| formula | symmetry | case | theory | remark | result |
|---|---|---|---|---|---|
| amorphous InGaZnO4 (cooled at 3 K/ps) | - | O atom (neighbours Ga at 1.81 Å (which has 4 O), In at 2.05 Å (5 O), In at 2.13 Å (6 O)), defect-free, quenched sample 7, 1 eV broadening, energy scale calibrated to ZnO's measured peak | r²SCAN with a full core hole | not checked against measurements; a learned potential made the glass | O K-edge peak absorption cross section (single peak) 1.25 Mb |
| Mg substituting for Al at the Σ3 (112)[1-10] symmetric tilt grain boundary in CsCl-type RhAl | - | most stable site, one solute atom per 0.87 nm² | r2SCAN | - | distance between the magnesium solute and its closest rhodium neighbor 2.64 Å; distance between the magnesium solute and its closest aluminum neighbor 3.02 Å; Bader partial charge of the Mg impurity atom 1.61 e; Mg solute Voronoi volume 14.7 Å3 |
| B1-phase Zn$_{0.67}$Mg$_{0.33}$O with Ca occupying 16.7% of cation sites | - | stress-free, one quasi-random Zn24Mg16Ca8O48 cell | LDA | not checked against measurements | a-axis length 4.289 Å |
| interstitial O near the interface of amorphous ZrO2 on amorphous Al2O3 | - | 4.4 Å into the amorphous ZrO2 from interface 2, bonded to 2 O + 1 Zr at charge +2, bonded to 3 Zr at charge -2 | HISS | one site in one model; the same calculation in HSE06 missed its lab check | effective correlation energy U_eff at charge state +1 1.08 eV; effective correlation energy U_eff at charge state 0 0.64 eV |
| phosphosilicate glass with one P to eight Si (modelled as Si32P4O74) | - | reaction Si-O + CH3OH → Si-OCH3 + H-O of one molecule with one Si-O bond, mean over 3 typical bonds | r²SCAN on r²SCAN+rVV10 geometries | barely checked against measurements; the glass is a bond-switching model; probably about 0.2 eV too low, to judge by coupled cluster on molecules | transition state energy E$_{TS}$ (referenced to the free gas and pristine glass) 2.06 eV; E$_{a}$ (from the molecule's lowest state next to the bond) 2.18 eV |
| AlTiN$_{2}$ | No. 141 | Ga$_\text{i}$ diffusion, an ordered alloy | r2SCAN | not checked against measurements; a lower, disordered structure isn't counted | diffusion barrier along [001] 0.81 eV; migration barrier in all three dimensions 0.84 eV; formation energy of the highest transition state for Ga migration, referenced to bulk Ga 12.01 eV |
| diamond-cubic Ge | - | Ga$_\text{Ge}$–P$_\text{Ge}$ complex, in its lowest form at each charge | DD-r²SCAN | - | elastic dipole P at charge 0, with P$_{ij}$ = P δ$_{ij}$ (positive for expansion of the host) -2.0 eV |
| θ-TaN | No. 187 | migration of the Pt$_\text{Ta}$–V$_\text{Ta}$ pair, path: the lowest for long-range travel within one plane | r2SCAN | not checked against measurements | lowest principal value of the migration dipole tensor, P$_{saddle}$ − ⟨P$_{ground}$⟩ with the ground state averaged over its orientations (positive when it dilates the lattice) 0.9 eV; ΔP$_{2}$ (ΔP$_{1}$ ≤ ΔP$_{2}$ ≤ ΔP$_{3}$), principal values of the saddle-point elastic dipole minus the orientation-averaged ground-state dipole, positive = expansive 2.4 eV; largest eigenvalue of ΔP$_{ij}$ = P$_{ij}$(saddle) − ⟨P$_{ij}$(ground state)⟩ averaged over orientations (positive for lattice expansion) 14.2 eV |
| O vacancy with added H and F near the interface of monoclinic HfO2(001) on amorphous SiO2 | - | 0.7 Å into the monoclinic HfO2 from interface 1 | HISS | one site in one model; not checked against measurements | E$_{bind}$ (free H and F atom reference, >0 = bound), q = +2 in both initial and final states 8.52 eV; E$_{bind}$ (free H and F atom reference, >0 = bound), q = +1 in both initial and final states 7.12 eV; E$_{bind}$ (free H and F atom reference, >0 = bound), q = 0 in both initial and final states 9.50 eV; binding energy (positive if bound) relative to a free H atom and a free F atom (Fermi level at the VBM of monoclinic HfO2) 8.52 eV; binding energy (positive if bound) relative to a free H atom and a free F atom (Fermi level at mid-gap of monoclinic HfO2) 8.52 eV; binding energy (positive if bound) relative to a free H atom and a free F atom (Fermi level at the CBM of monoclinic HfO2) 9.50 eV |
| Ni$_{2}$Al$_{3}$ thermal ALD with alternating NiCl$_{2}$ and AlH(CH$_{3}$)$_{2}$ pulses, NiCl$_{2}$ first, on Al-terminated Ni$_{2}$Al$_{3}$(10$\bar{1}$1) | - | doses: 10 Pa for 2 s then 100 Pa for 10 s, with 5 s purges | a mean-field microkinetic model on optB88-vdW//rev-vdW-DF2 (worse than guessing on published processes) | this model missed its lab check; growth may be false or begin too cold, as the functionals may put it too far downhill; growth from the precursor alone may be false; the cycles deposit an excess of the co-reactant's metal, off the film's composition, with solid C favoured; the amount may depend on the film's assumed reach; the co-reactant alone keeps depositing its own metal; not yet steady | net areal density of Al atoms added per cycle at 200 °C 10000 atoms/nm²; net areal density of Ni atoms added per cycle at 200 °C 19 atoms/nm²; net areal density of Al atoms added per cycle at 300 °C 130 atoms/nm²; net areal density of Ni atoms added per cycle at 300 °C 19 atoms/nm² |
| the aqueous reaction SiF3(C≡CH) + H2O → C2H2 + SiF3(OH) | - | undissociated molecules at 1 mol/L in pure water, no explicit solvent | DLPNO-CCSD(T)/CBS//B3LYP-D4 plus ωB97M-V/SMD solvation | checked against only a few measurements | change in Gibbs energy on reaction at 25 °C -73.4 kJ/mol |
| the aqueous cleavage of the Si-O bond of Si(CF3)(OH)2-OSiH3 (a cluster model of a low-k film or a silane's monolayer) by water (helped by H3PO4) | - | 3 further explicit waters, etchant at 1 mol/L, associative path | r²SCAN-D4/SMD//B3LYP-D4 | this method missed its lab check; the change with temperature is unreliable | log10 of the Eyring rate constant per bond (s⁻¹) at 80 °C and 1 M etchant 4.5; log10 of the Eyring rate constant per bond (s⁻¹) at 160 °C and 1 M etchant 3.9 |
| free-standing ($\bar{1}$11) slab of monoclinic (P21/c) Hf$_{0.5}$Zr$_{0.5}$O$_{2}$ with 6 cation layers | - | Hf and Zr in alternate planes, 2×1 cell, bare, doped with 2 La for Hf and 1 O vacancy per 88 Å² cell, dopants in the outermost cation layer | one-shot HSE06 on r²SCAN+rVV10 orbitals and geometries | the same calculation in r2SCAN+rVV10 missed its lab check | segregation energy E$_{seg}$ relative to the centre of the film (negative if favourable) -1.778 eV per La |
| a-InZnO (In:Zn = 1:5) | - | Zn atom (bonded to 3 O and 1 H; to 3 O without the defect; 1.66 Å from the defect) at interstitial H (charge -1; as H on metal; nearest metals Zn at 1.6 Å, Zn at 1.7 Å, Zn at 2.4 Å, Zn at 2.5 Å and In at 3.1 Å) | r2SCAN | such values missed their lab check; a learned potential made the glass; usually not the lowest form at this charge | electric quadrupole interaction constant C_Q(⁶⁷Zn) 29.5 MHz; quadrupole asymmetry parameter η 0.54 |
| amorphous In-Ga-Zn oxide (In:Ga:Zn = 2:3:1) | - | O atom (bonded to 2 In and 1 Ga; 3.89 Å from the defect) at interstitial H (charge -1; as a hydroxyl; nearest metals Ga at 2.3 Å, Ga at 2.4 Å, In at 2.7 Å, In at 2.8 Å and In at 3.0 Å) | HSE06 on r²SCAN geometries | such values missed their lab check; a learned potential made the glass; metals trap two of the electrons, and in HSE06 such forms are almost never as stable as charge +1; includes a lasting rearrangement of the glass | ¹⁷O C_Q 3.70 MHz |
| AlFe(211) | No. 221 | 16.2 Å slab, relaxed in the 1×1 cell, a cut that shares one atomic plane's atoms between the two sides, with Al outermost on one side and Fe on the other, on the side cut with Al outermost, for the Fe atom 2.14 Å below the outermost atom | r2SCAN | a lower, probably false magnetic state was set aside | outward displacement from the ideal bulk position 0.13 Å; lateral displacement relative to the bulk-terminated position 0.14 Å; Bader charge -1.50 e; minimum Fe-Fe distance 2.393 Å |
| a-InZnO (In:Zn = 1:3) | - | O atom (bonded to 1 In and 3 Zn; 3.25 Å from the defect) (the lower in coupling of 2 such) at an O vacancy holding one H (charge +1; as H on metal; the missing O was bonded to 1 In and 3 Zn; nearest metals Zn at 2.0 Å, Zn at 2.1 Å, In at 2.4 Å, Zn at 2.8 Å and Zn at 3.4 Å) | HSE06 on r²SCAN geometries | such values missed their lab check; a learned potential made the glass | ¹⁷O C_Q -2.20 MHz |
| additional Ag atom in porous low-k organosilicate (SiCOH) containing two CH3 groups for every three Si | - | charge 0, mean over cells | r²SCAN+rVV10 on r²SCAN geometries | not checked against measurements; the glass is a bond-switching model | barrier for 10 Å migration out of its deepest site 0.18 eV |
| one additional H atom incorporated in an amorphous Cu$_{60}$Zr$_{40}$ matrix | - | mean over cells, at the highest saddle of the easiest endless path | r2SCAN | a learned potential made the glass | d$_{min}$(H–host) 1.66 Å; nearest-neighbour count of H 3.7 |
| glassy Ga$_{2}$O$_{3}$ | - | O atom (bonded to 3 Ga; 3.31 Å from the defect) at an O vacancy holding one H (charge -1; as H on metal; the missing O was bonded to 3 Ga; nearest metals Ga at 1.6 Å, Ga at 1.9 Å, Ga at 2.1 Å, Ga at 3.2 Å and Ga at 3.4 Å) | HSE06 on r²SCAN geometries | such values missed their lab check; a learned potential made the glass; metals trap two of the electrons | ¹⁷O C_Q 6.14 MHz |
| amorphous In-Ga-Zn oxide (In:Ga:Zn = 1:3:2) | - | Ga atom (bonded to 4 O; 2.30 Å from the defect) at an O vacancy with one H 3.9 Å away (charge -1; as H on metal; the missing O was bonded to 2 Ga and 1 Zn; the metals nearest to the vacant site are Zn at 1.2 Å, Ga at 1.8 Å, Ga at 2.2 Å, Zn at 3.1 Å and Zn at 3.6 Å) | LAK on r²SCAN geometries | such values missed their lab check; a learned potential made the glass; metals trap two of the electrons, and in HSE06 such forms are almost never as stable as charge +1; includes a lasting rearrangement of the glass | C_Q(⁷¹Ga) 14.1 MHz |
| TiO$_{2}$ (anatase, 8 f.u.) with Ti partially replaced by 1 La and 1 Ta | - | lowest arrangement found, stress-free, space group P1, the ideal anatase cell's axes a ≤ b | r²SCAN+rVV10 | this method missed its lab check; the cell is polar, so this may be a frozen ferroelectric's response | soft-mode dielectric strength normalised to the sum over all polar phonons (E ∥ c) 0.21 |
| a-InGaO (In:Ga = 1:5) | - | Ga atom (bonded to 5 O at 1.88 to 2.13 Å), defect-free, quenched sample 8 | HSE06 on r²SCAN geometries | such values missed their lab check; a learned potential made the glass | C_Q(⁷¹Ga) 14.0 MHz |
| Rh(EtCp)(CO)2 adsorbed on Rh(111) precovered with 7.6 O per nm² | - | 1.57 nm² cell | rev-vdW-DF2 | the layer rearranges into a higher form than its reference, and a lower one may exist; the layer has a lower arrangement that the search missed; the search may have missed a lower arrangement of the layer | q$_{ads}$ (Bader) 0.26 e; adsorption-induced work function shift Δφ -1.23 eV; highest harmonic wavenumber of the adsorbate 3162 1/cm |